DFT results

With r2SCAN ΔSCF on r2SCAN+rVV10 geometries, we obtain for a surface Ir atom (bonded to 9 Ir, and to Cl of the adsorbate; 1.2 Å below the adsorbate-free surface's top heavy atom) beside reacted AlMeCl2 (split into AlCl2 (on Ir and O) and CH3 (on O)) on (2×2)-O_fcc/Ir(111) at θ_O = 0.25 (coverage 0.98 per nm²) (remark: its lab check passed, but had no case like this; other products may be lower) an Ir 4f7/2 core-level binding energy relative to E_F (calibrated against one experimental peak) of 60.44 eV, a binding energy offset of the iridium 4f7/2 photoemission peak from the substrate's own peak of -0.37 eV, an Ir 4f7/2 CLS in the initial-state approximation, relative to the substrate peak of -0.41 eV and a final-state contribution to the Ir 4f7/2 core-level shift relative to the substrate peak of 0.04 eV.